Computed values

Q: What does DFT-r2SCAN give for YPd2GeSi [P4/nmm]?
A: The states at the Fermi level is 0.49 per eV per atom.

Q: What does DFT-r2SCAN give for HfRhIrGa [I-4m2, #119]?
A: The states at the Fermi level is 0.21 per eV per atom.

Q: What does DFT-r2SCAN give for Sc2HfGe2 [P4/mbm, #127]?
A: The states at the Fermi level is 0.84 per eV per atom.

Q: What does DFT-r2SCAN give for MnCuAuGa [F-43m]?
A: The states at the Fermi level is 0.33 per eV per atom.

Q: What does DFT-r2SCAN give for MgCu8In3 [P3m1, #156]?
A: The states at the Fermi level is 0.24 per eV per atom.

Task: estimate the DFT-r2SCAN result for SrPtSn2 [Immm, #71].
Answer: states at the Fermi level 0.35 per eV per atom

Q: What does DFT-r2SCAN give for LaNi5Al7 [Imm2, #44]?
A: The states at the Fermi level is 0.35 per eV per atom.

Task: estimate the DFT-r2SCAN result for Sr2Mg4Zn3Ga [P-4m2, #115].
Answer: states at the Fermi level 0.59 per eV per atom

Q: What does DFT-r2SCAN give for MgPd2Ga4 [P42/mnm, #136]?
A: The states at the Fermi level is 0.31 per eV per atom.

Task: estimate the DFT-r2SCAN result for V2Co2Ir2ZnAl [P-4m2, #115].
Answer: states at the Fermi level 0.71 per eV per atom

Q: What does DFT-r2SCAN give for PtSbSe [P3m1, #156]?
A: The states at the Fermi level is 0.40 per eV per atom.

Task: estimate the r²SCAN+rVV10 result for BaEuMgTe3 [Cmcm, #63].
Answer: states at the Fermi level 0.050 per eV per atom

Q: What does DFT-r2SCAN give for DyNi9In2 [P4/mbm, #127]?
A: The states at the Fermi level is 0.77 per eV per atom.

Task: estimate the DFT-r2SCAN result for Sr3MgAg3 [C2/m, #12].
Answer: states at the Fermi level 0.52 per eV per atom

Task: estimate the DFT-r2SCAN result for LaPd3Sn2 [C2/m, #12].
Answer: states at the Fermi level 0.49 per eV per atom

Task: estimate the DFT-r2SCAN result for Sc2Pd4InSn [R-3m, #166].
Answer: states at the Fermi level 0.47 per eV per atom

Q: What does DFT-r2SCAN give for Y6RhAu5 [Immm, #71]?
A: The states at the Fermi level is 0.61 per eV per atom.

Q: What does r²SCAN+rVV10 give for AuV2Te6 [C2/m, #12]?
A: The states at the Fermi level is 0.39 per eV per atom.

Q: What does DFT-r2SCAN give for breithauptite (nickel monoantimonide) [P63/mmc, #194]?
A: The states at the Fermi level is 0.43 per eV per atom.

Q: What does DFT-r2SCAN give for ZrIrPdZn [F-43m, #216]?
A: The states at the Fermi level is 0.53 per eV per atom.

Q: What does r²SCAN+U give for Cr3O(PO4)3 [P21/m, #11]?
A: The states at the Fermi level is 0.22 per eV per atom.

Q: What does DFT-r2SCAN give for YCoZn [C2/m, #12]?
A: The states at the Fermi level is 0.57 per eV per atom.

Q: What does DFT-r2SCAN give for SrMg2AuSn [I4mm, #107]?
A: The states at the Fermi level is 0.41 per eV per atom.

Q: What does DFT-r2SCAN give for MnAg2Au8 [C2/m, #12]?
A: The states at the Fermi level is 0.28 per eV per atom.